Computed values

With GFN1-xTB (tight binding), we obtain for In2Ga2BAs5 (I-4m2, tetragonal) a volume of 22 Å3/atom.
Calculations on Rb2SCl6 (Fm-3m, cubic) (under uniaxial strain of -0.5% in the [111] direction) with PBEsol yield a calculated band gap of 2.1 eV.
With r2SCAN, we obtain for MgCuIn (I4mm, tetragonal) a volume of 18 Å3/atom.
With HSE06, we obtain for ordered Si0.5Ge0.1Sn0.4 (I-4m2, tetragonal) (under 8 GPa pressure) a unit-cell parameter a of 4.054 Å, a lattice parameter c of 28.68 Å, a crystallographic density D_x of 4.846 g/cm3, an average nearest-neighbor distance of 2.472 Å, a shortest Si nearest-neighbour distance of 2.391 Å and a distance from Si to its farthest first-shell neighbor of 2.511 Å.
With HSE06, we obtain for InCuHgSiS4 (I-4) a N(E) within ~0.2 eV of E_F of 0.139 states/eV per atom.
Calculations on LaScAg2F8 (I4/mmm, tetragonal) with MS1 yield a volume of 15 Å3/atom.
With PBEsol, we obtain for Mo2Co5Pt (Amm2, orthorhombic) a mixing enthalpy with respect to P63/mmc MoCo3 and P63/mmc MoPt3 of 14.10 meV atom⁻¹, a ν (Hill average) of 0.296, a longitudinal sound speed in the polycrystalline material of 6.273 km s⁻¹, a shear sound speed (polycrystalline) of 3.376 km s⁻¹ and a Θ_D (elastic) of 492.8 K.
Calculations on RuPd (P-3m1, trigonal) with r²SCAN+rVV10 yield a heat of formation of 0.1 eV atom⁻¹.
Calculations on CdCN2 (R-3m, rhombohedral) with rev-vdW-DF2 yield a calculated minimum direct energy gap of 2.254 eV.
Calculations on PbSn3Te4 (Cmmm, orthorhombic) with mBJ (remark: doubtful) yield an electron effective mass m* of 0.13 m_e.
With PET-OMAD-S (machine-learned potential), we obtain for Al2Te4Se (I4/m, tetragonal) an elastic stiffness coefficient c44 of 22.41 GPa, a Γ-point frequency of the computational cell's topmost phonon branch of 327.2 1/cm, a mixing enthalpy with respect to I4/m Al2Se5 and I4/m Al2Te5 of 78.33 meV atom⁻¹, a ν (Hill average) of 0.157, a longitudinal sound speed in the polycrystalline material of 3.180 km s⁻¹ and a shear sound speed (polycrystalline) of 2.029 km s⁻¹.
With HSE06, we obtain for Ba2Zn2Al (Immm, orthorhombic) a calculated band gap of 0.0 eV.